Computed values

Task: estimate the HSE06 with independent particles result for Ca2SnS4 (P-4) (wavelength: 589).
Answer: α_HSE06(589 nm) 0 per μm, ion-clamped IPA dielectric constant computed on HSE06 bands 4.43 and Abbe number νd calculated with HSE06 bands 16.4